Simulation summary

## orthorhombic Sr₂Ni₂In (space group Immm)
DFT-r2SCAN results
DOS(EF): 0.68 per eV per atom

## hexagonal Ca₂ZnGe₃ (space group P6₃/mmc)
DFT-r2SCAN results
DOS(EF): 0.11 per eV per atom

## cubic InRh₄Te₈ (space group F4̄3m)
r2SCAN+rVV10 results
DOS(EF): 0.50 per eV per atom

## orthorhombic Y₆Ag₅Zn (space group Cmmm)
DFT-r2SCAN results
DOS(EF): 0.54 per eV per atom

## Sr2PtZn2 (space group C2/m)
DFT-r2SCAN results
DOS(EF): 0.60 per eV per atom

## monoclinic Nb₂V₂C₃ (space group C2/m)
DFT-r2SCAN results
DOS(EF): 0.50 per eV per atom

## LaPd2In2 (space group P21/m)
DFT-r2SCAN results
DOS(EF): 0.51 per eV per atom

## monoclinic Mg₈RhGa₂ (space group C2/m)
DFT-r2SCAN results
DOS(EF): 0.30 per eV per atom

## orthorhombic Sr₂CaAl₂Ge₂ (space group Immm)
DFT-r2SCAN results
DOS(EF): 0.27 per eV per atom

## orthorhombic TaNi₅Pt₆ (space group Cmmm)
DFT-r2SCAN results
DOS(EF): 0.78 per eV per atom

## monoclinic Mg₂NiSi₂ (space group C2/m)
DFT-r2SCAN results
DOS(EF): 0.29 per eV per atom

## orthorhombic NiRh₅ (space group Pmmm)
DFT-r2SCAN results
DOS(EF): 1.24 per eV per atom

## tetragonal Pd₂TaAl (space group P4/mmm)
DFT-r2SCAN results
DOS(EF): 0.55 per eV per atom

## rhombohedral Y₈GeP₃Se₄ (space group R3̄m)
DFT-r2SCAN results
DOS(EF): 0.31 per eV per atom

## VPd3 (space group P63/mmc)
DFT-r2SCAN results
DOS(EF): 0.72 per eV per atom

## rhombohedral Sc₄MgRh₂Pd (space group R3̄m)
DFT-r2SCAN results
DOS(EF): 0.62 per eV per atom

## NdPdSn (space group Pnma)
DFT-r2SCAN results
DOS(EF): 0.62 per eV per atom

## Ca3Pd3Cu2 (space group Cmcm)
DFT-r2SCAN results
DOS(EF): 0.35 per eV per atom

## Cr2P (space group Pnma)
DFT-r2SCAN results
DOS(EF): 0.65 per eV per atom

## orthorhombic MnRu₂ (space group Cmcm)
DFT-r2SCAN results
DOS(EF): 0.82 per eV per atom

## Zr8Al2C3N3 (space group P-3m1)
DFT-r2SCAN results
DOS(EF): 0.28 per eV per atom

## orthorhombic AgCuCo₂F₈ (space group Cmmm)
r2SCAN+U results
DOS(EF): 0.32 per eV per atom

## HfCoAl4 (space group Pmma)
DFT-r2SCAN results
DOS(EF): 0.57 per eV per atom

## tetragonal BaPdAgSb₂ (space group P4/nmm)
r2SCAN+rVV10 results
DOS(EF): 0.41 per eV per atom

## tetragonal RaMgSi (space group P4/nmm)
DFT-r2SCAN results
DOS(EF): 0.089 per eV per atom

## tetragonal Hf₂Zn (space group I4/mcm)
DFT-r2SCAN results
DOS(EF): 0.72 per eV per atom

## tetragonal Y₂Ni₄IrGe₃ (space group P4̄m2)
DFT-r2SCAN results
DOS(EF): 0.80 per eV per atom

## tetragonal Y₂Ni₃PdP₄ (space group P4̄m2)
DFT-r2SCAN results
DOS(EF): 0.32 per eV per atom

## NaCl-type thorium nitride
DFT-r2SCAN results
DOS(EF): 0.51 per eV per atom

## orthorhombic Ag₇AuF₁₂ (space group Immm)
DFT-r2SCAN results
DOS(EF): 0.20 per eV per atom

## tetragonal Ca₂Ni₆P₅ (space group I4/mmm)
DFT-r2SCAN results
DOS(EF): 0.53 per eV per atom

## EuNi2P2 (space group I4/mmm)
DFT-r2SCAN results
DOS(EF): 0.62 per eV per atom